| formula | symmetry | case | theory | shortest Br-Ni distance [Å] | shortest Br-Al distance [Å] | distance of Br from the nearest ideal Al site (a vacated one) [Å] |
|---|---|---|---|---|---|---|
| AlNi | Pm3̄m, No. 221 | V_Al–Br complex, bromine with 8 Ni and 6 Al in its coordination shell | r2SCAN | 2.59 | 2.93 | 0.00 |